According to harmonic transition-state theory on rev-vdW-DF2, the reaction Ir(acac)(CO)2* → Ir(CO)2* + acac* on Ir(211) precovered with 7.7 O per nm² (1.82 nm² cell, acac: acetylacetonate) (remark: this method missed its lab check on clean surfaces' barriers; may be too fast, as any rise to the separated fragments isn't counted) has a log10(reaction probability per collision from the gas) at 300 °C, site blocking by the layer ignored of -0.5.

At the harmonic transition-state theory on rev-vdW-DF2 level, the surface reaction CH₃CH₂OH_ads → CH₂CH₂OH_ads + H_ads on Ru(0001) with 2.9 × 10¹⁴ cm⁻² of preadsorbed PF₃ (1.02 nm² cell) (remark: this method missed its lab check on clean surfaces' barriers; any barrier to entering the layer is left out) shows a log10(reaction probability per collision from the gas) at 300 °C, site blocking by the layer ignored of -0.6.

According to harmonic transition-state theory on r²SCAN+rVV10//rev-vdW-DF2, SiH₃N(CH₃)₂(ads) → N(CH₃)₂(ads) + SiH₃(ads) on Mo₃Si(110) (Si termination, Mo precoverage 17.7 nm⁻²) (1.35 nm² cell) (remark: the same calculation in rev-vdW-DF2 missed its lab check on clean surfaces' barriers; may be too fast, as any rise to the separated fragments isn't counted; further bonds break past the saddle) has a log10 of the reactive sticking coefficient at 300 °C of 0.0.

At the harmonic transition-state theory on r²SCAN+rVV10//rev-vdW-DF2 level, the reaction N2H4* → 2 NH2* on Rh(111) precovered with 1.9 (EtCp) per nm² (1.57 nm² cell) (remark: the same calculation in rev-vdW-DF2 missed its lab check on clean surfaces' barriers; any barrier to entering the layer is left out; the slab's lower magnetic state isn't used) shows a log10(reaction probability per collision from the gas) at 300 °C, site blocking by the layer ignored of 0.0.

At the harmonic transition-state theory on r²SCAN+rVV10//rev-vdW-DF2 level, the reaction (CH3)2NNH2* → N(CH3)2* + NH2* on Mo(110) precovered with 8.0 Cl per nm² (1.12 nm² cell) (remark: the same calculation in rev-vdW-DF2 missed its lab check on clean surfaces' barriers; the barrier may be too high, as the path starts above the reactants' lowest state; the layer rearranges into a higher form than its reference, and a lower one may exist; may be too fast, as any rise to the separated fragments isn't counted) shows a log10(reaction probability per collision from the gas) at 300 °C, site blocking by the layer ignored of -8.1.